## BaNiO2 [Cmcm, orthorhombic], F interstitial
r2SCAN+U results
binding energy Eb of one inserted F atom: 3.28 eV
relaxation volume of one F interstitial: 7.3 Å3
M_tot(host cell + one F atom) − M_tot(host cell): 2.99 μB

## rock salt InP [Fm-3m, cubic], F interstitial
DFT (r2SCAN) results
remark: sensitive to the k-mesh, with the framework broken
binding energy Eb of one inserted F atom: 3.60 eV

## Na2CdGe2Se6 [Cc, monoclinic], F interstitial
r2SCAN+rVV10 results
remark: with the framework broken
binding energy Eb of one inserted F atom: 2.13 eV

## hcp Co, F interstitial
DFT (r2SCAN) results
binding energy Eb of one inserted F atom: -0.62 eV
relaxation volume of one F interstitial: 18.1 Å3
M_tot(host cell + one F atom) − M_tot(host cell): 2.88 μB